Computed values

[r2SCAN+rVV10] orthorhombic scandium oxybromide (ScOBr) (Pmmn), V_Br× center, under bromine-rich conditions: unrelaxed defect formation energy = 3.94 eV, change in total magnetic moment = 1 μB
[DFT-r2SCAN] orthorhombic bilayer calcium ruthenate (Ca3Ru2O7) (Cmc21), V_O× center, O-rich growth, Wyckoff site 8b at x = 0.12, y = 0.45, z = 0.85: unrelaxed defect formation energy = 4.41 eV, change in total magnetic moment = 0.0 μB
[DFT-r2SCAN] gamma-TiAl (P4/mmm), neutral Al vacancy, Al-rich: unrelaxed defect formation energy = 2.92 eV, change in total magnetic moment = 0.0 μB
[DFT-r2SCAN] tetragonal titanium trialuminide (TiAl3) (I4/mmm), V_Al× center, in the aluminum-rich limit, 4e position at fractional coordinates 0, 0, 0.44: unrelaxed defect formation energy = 2.09 eV, change in total magnetic moment = 0.0 μB
[DFT-r2SCAN] cubic lithium tetracyanoborate (LiBC4N4) (P-43m), V_N× center, under nitrogen-rich conditions: unrelaxed defect formation energy = 5.91 eV, change in total magnetic moment = 1 μB
[r2SCAN+rVV10] orthorhombic Ca4Rh (Cmce), V_Ca× center, 8f (0, 0.16, 0.76), under calcium-rich growth conditions: unrelaxed defect formation energy = 1.82 eV, change in total magnetic moment = 0.0 μB
[DFT-r2SCAN] CuSe2 (Pa-3), neutral Cu vacancy, Cu-rich: unrelaxed defect formation energy = 1.00 eV, change in total magnetic moment = 0.0 μB
[DFT-r2SCAN] half-Heusler ScNiSb (F-43m), neutral Ni vacancy, Ni-rich: unrelaxed defect formation energy = 1.17 eV, change in total magnetic moment = 0.0 μB
[DFT-r2SCAN] cubic LaMgPbPr (F-43m), V_La× center, under lanthanum-rich conditions: unrelaxed defect formation energy = 1.56 eV
[DFT-r2SCAN] tetragonal CaPtSi3 (I4mm), V_Si× center, Si-rich growth, Wyckoff site 4b at x = 0, y = 0.5, z = 0.24: unrelaxed defect formation energy = 1.30 eV, change in total magnetic moment = 0.0 μB
[DFT-r2SCAN] L21 InMnPd2, V_Pd× center, under palladium-rich conditions: unrelaxed defect formation energy = 1.33 eV, change in total magnetic moment = 0.1 μB
[r2SCAN+U] orthorhombic Ca3Fe2O7 (Cmc21), V_Ca× center, Ca-rich growth, Wyckoff site 8b at x = 0.19, y = 0.24, z = 0.06: unrelaxed defect formation energy = 9.48 eV, change in total magnetic moment = -2 μB
[r2SCAN+rVV10] wurtzite ZnTe (P63mc), neutral Zn vacancy, Zn-rich: unrelaxed defect formation energy = 2.71 eV, change in total magnetic moment = 0.0 μB
[DFT-r2SCAN] orthorhombic AlInO4Zn (Cmcm), V_O× center, 8f (0, 0.24, 0.52), under oxygen-rich growth conditions: unrelaxed defect formation energy = 5.46 eV, change in total magnetic moment = 0.0 μB
[DFT-r2SCAN] hexagonal NiSb3Zr5 (P63/mcm), V_Ni× center, under nickel-rich conditions: unrelaxed defect formation energy = 0.99 eV, change in total magnetic moment = 0.0 μB
[DFT-r2SCAN] strontium fluorapatite (Sr5(PO4)3F), V_Sr× center, 4f position, fractional coordinates 1/3, 2/3, -0.0, strontium-rich environment: unrelaxed defect formation energy = 11.82 eV, change in total magnetic moment = 2 μB
[DFT-r2SCAN] Sc5TiCu6 (Immm), neutral Cu vacancy, site 8l at 0 0.27 0.16, Cu-rich: unrelaxed defect formation energy = 1.33 eV, change in total magnetic moment = 0.0 μB
[DFT-r2SCAN] schreibersite (triiron phosphide), V_P× center, under phosphorus-rich conditions: unrelaxed defect formation energy = 2.64 eV, change in total magnetic moment = 2.4 μB
[r2SCAN+rVV10] monoclinic BiInS (C2/m), V_S× center, under sulfur-rich conditions: unrelaxed defect formation energy = 2.99 eV, change in total magnetic moment = 0.0 μB
[r2SCAN+rVV10] Ga2AlSb3 (I-4m2), neutral Sb vacancy, site 2c at 0 0.5 0.25, Sb-rich (remark: ends as Ga on Sb's site beside a vacancy of Ga): unrelaxed defect formation energy = 3.98 eV
[DFT-r2SCAN] triclinic Gd2O14S2Te2Zn (P-1), V_S× center, under sulfur-rich conditions: unrelaxed defect formation energy = 15.09 eV, change in total magnetic moment = 0.0 μB
[DFT-r2SCAN] cristobalite-type BPO4 (I-4), neutral P vacancy, P-rich: unrelaxed defect formation energy = 16.24 eV, change in total magnetic moment = 1 μB
[DFT-r2SCAN] orthorhombic tungsten trioxide (WO3) (Pbcm), V_O× center, Wyckoff position 4d at (0.5, 0.74, 0.25), in the O-rich limit: unrelaxed defect formation energy = 5.79 eV
[DFT-r2SCAN] monoclinic LaO12Y7 (C2/c), V_La× center, under lanthanum-rich conditions: unrelaxed defect formation energy = 14.59 eV, change in total magnetic moment = 1 μB